DFT results

We ran DFT-PBEsol on NiCu<sub>3</sub>Al in I4mm, tetragonal (at p = 5 GPa) and found that its density of states within about 0.2 eV of the Fermi energy is 0.430 states/eV per atom.
When SnWS<sub>2</sub>Se<sub>2</sub> in P-3m1, trigonal is calculated with DFT (LDA), the density of states within about 0.2 eV of the Fermi energy is 0.256 states/eV per atom.
When LiVC2O6 in R-3 is calculated with PBEsol+SOC, the density of states within about 0.2 eV of the Fermi energy is 0.526 states/eV per atom, the largest on-site spin moment is 1.857 μ_B and the largest single-atom μ<sub>orb</sub> (magnitude) is 0.049 μ_B.
When MgSc<sub>4</sub>Co<sub>5</sub> in P4/mmm, tetragonal is calculated with DFT-PBEsol, the density of states within about 0.2 eV of the Fermi energy is 0.476 states/eV per atom.
We ran DFT-HSE06 on niobium(II) sulfide (NbS) in P-6m2, hexagonal (biaxially strained by +1.5% in the (0001) plane) and found that its density of states within about 0.2 eV of the Fermi energy is 0.532 states/eV per atom, its mean magnitude of the group velocity on the Fermi surface is 6.550 10⁵ m/s, its total energy per atom referenced to zero strain is 7.492 meV atom⁻¹ and its mean in-plane stress σ<sub>∥</sub> (positive = tensile) is 5.080 GPa.
We ran DFT-PBEsol on ScTiNi in P-62m, hexagonal and found that its density of states within about 0.2 eV of the Fermi energy is 0.738 states/eV per atom.
When SrMg2InGe in I4mm (at 3 GPa) is calculated with DFT-PBEsol, the density of states within about 0.2 eV of the Fermi energy is 0.267 states/eV per atom.
When PdCd in Pm-3m is calculated with GW (G₀W₀@PBEsol), the density of states within about 0.2 eV of the Fermi energy is 0.403 states/eV per atom.
When 1T-HfTe2 in P-3m1 (-0.8% uniaxial strain along [11-20]) is calculated with r2SCAN+rVV10, the density of states within about 0.2 eV of the Fermi energy is 0.177 states/eV per atom and the mean magnitude of the group velocity on the Fermi surface is 3.872 10⁵ m/s.
We ran DFT-PBEsol on Hf<sub>2</sub>Cu<sub>6</sub>C in Fm-3m, cubic and found that its density of states within about 0.2 eV of the Fermi energy is 0.821 states/eV per atom.
When Co4NiCu3 in R-3m (at 7.5 GPa) is calculated with DFT-PBEsol, the density of states within about 0.2 eV of the Fermi energy is 1.026 states/eV per atom, the spin polarisation near the Fermi level is -70.06 % and the largest on-site spin moment is 1.607 μ_B.
We ran TPSS on rock-salt niobium(IV) carbide and found that its density of states within about 0.2 eV of the Fermi energy is 0.362 states/eV per atom and its mean magnitude of the group velocity on the Fermi surface is 8.163 10⁵ m/s.
When WAl2 in I4/mmm is calculated with SCAN, the density of states within about 0.2 eV of the Fermi energy is 0.730 states/eV per atom and the mean magnitude of the group velocity on the Fermi surface is 3.994 10⁵ m/s.
We ran DFT-PBEsol on Na<sub>2</sub>Ag<sub>2</sub>GeSn in P-6m2, hexagonal and found that its density of states within about 0.2 eV of the Fermi energy is 0.375 states/eV per atom.
We ran DFT-HSE06 on SbGa3N2P2 in P3m1 (on the lattice of SbAl3N2P2) and found that its density of states within about 0.2 eV of the Fermi energy is 0.146 states/eV per atom.
When VCuAl in P4/nmm, tetragonal (biaxially strained by -1.5% in the (100) plane) is calculated with BEEF-vdW, the density of states within about 0.2 eV of the Fermi energy is 0.569 states/eV per atom, the total energy per atom referenced to zero strain is 3.939 meV atom⁻¹ and the mean in-plane stress σ<sub>∥</sub> (positive = tensile) is -2.799 GPa.
When Ti2CN in C2/m (-1.5% uniaxial strain along [100]) is calculated with DFT-PBEsol, the density of states within about 0.2 eV of the Fermi energy is 0.309 states/eV per atom, the total energy per atom referenced to zero strain is 3.520 meV atom⁻¹ and the applied uniaxial stress (σ > 0 for tension) is -7.257 GPa.
When Mo<sub>2</sub>PtS<sub>6</sub> in C2/m, monoclinic (at p = 6 GPa) is calculated with HSE06+D3(BJ), the density of states within about 0.2 eV of the Fermi energy is 0.208 states/eV per atom.
We ran DFT-PBEsol on CuAgNi2Al2 in Amm2 and found that its density of states within about 0.2 eV of the Fermi energy is 0.453 states/eV per atom.
When YZnSn<sub>2</sub> in P4/nmm, tetragonal (+3.6% [100] uniaxial strain) is calculated with DFT (LDA), the density of states within about 0.2 eV of the Fermi energy is 0.422 states/eV per atom.
We ran DFT-HSE06 on Y<sub>3</sub>CoTe in P2<sub>1</sub>/m, monoclinic ([010], [100] shear strain component = +4.5%) (remark: doubtful: the cells may differ in a second way, such as a distortion that only some of them made, so their differences needn't come from the stated change) and found that its density of states within about 0.2 eV of the Fermi energy is 0.371 states/eV per atom, its total energy per atom referenced to zero strain is 0.554 meV atom⁻¹ and its shear stress is 0.980 GPa.
When TiVCSi in P-3m1, trigonal (-2.4% [0001] uniaxial strain) is calculated with LDA (VWN), the density of states within about 0.2 eV of the Fermi energy is 0.450 states/eV per atom.
We ran TM on AlB2-type titanium diboride and found that its density of states within about 0.2 eV of the Fermi energy is 0.136 states/eV per atom.
We ran optB88-vdW on TaAgCu in P4/nmm and found that its density of states within about 0.2 eV of the Fermi energy is 0.404 states/eV per atom.